{"formula": "half-Heusler ZrPtPb", "xc": "DFT (PBEsol)", "remark": "without LO-TO splitting", "top zone-centre optical mode [cm-1]": 175}
{"formula": "Zr2CoZn", "sg": "P4/mmm", "xc": "PET-OMat-S (machine-learned potential)", "remark": "not the ground state; without LO-TO splitting", "top zone-centre optical mode [cm-1]": 198}
{"formula": "InAlPSb", "sg": "P-4m2", "xc": "PET-OMAD-S (machine-learned potential)", "remark": "without LO-TO splitting", "top zone-centre optical mode [cm-1]": 371}
{"formula": "In5C3N", "sg": "P6_3mc", "xc": "DFT (PBEsol)", "remark": "without LO-TO splitting", "top zone-centre optical mode [cm-1]": 560}
{"formula": "Ca2Rh3Pt", "sg": "R-3m", "xc": "PET-OMat-S (machine-learned potential)", "remark": "without LO-TO splitting", "top zone-centre optical mode [cm-1]": 244}
{"formula": "GePBr", "sg": "P6_3mc", "case": "at 1 GPa", "xc": "r2SCAN+D3(BJ)", "remark": "without LO-TO splitting", "top zone-centre optical mode [cm-1]": 364}
{"formula": "Mg2ZnSe2Te", "sg": "Cmc21", "xc": "PET-MAD-S 1.6 (machine-learned potential)", "remark": "without LO-TO splitting", "top zone-centre optical mode [cm-1]": 293}
{"formula": "PdPt2Al", "sg": "P4/mmm", "xc": "EAM (force field)", "remark": "without LO-TO splitting", "top zone-centre optical mode [cm-1]": 285}
{"formula": "Cd2Hg2SSe3", "sg": "P3m1", "xc": "Stillinger-Weber (force field)", "remark": "without LO-TO splitting", "top zone-centre optical mode [cm-1]": 353}
{"formula": "HgGeS", "sg": "Pmn2_1", "xc": "DFT (PBEsol)", "remark": "without LO-TO splitting", "top zone-centre optical mode [cm-1]": 282}
{"formula": "Ni3CuIn2", "sg": "P3m1", "xc": "SevenNet-0 (machine-learned potential)", "remark": "without LO-TO splitting", "top zone-centre optical mode [cm-1]": 270}
{"formula": "Li2PtF6", "sg": "Fm-3m", "xc": "DFT (PBEsol)", "remark": "without LO-TO splitting", "top zone-centre optical mode [cm-1]": 624}